When CsRbPb$_{2}$STe$_{2}$ [Cm] is calculated with DFT (LDA) (remark: doubtful: it includes the strain energy of another functional's geometry), the enthalpy of mixing ΔH$_{mix}$ from the C2/m end members Cs$_{2}$Pb$_{2}$STe$_{2}$ and Rb$_{2}$Pb$_{2}$STe$_{2}$ is 3.041 meV atom⁻¹.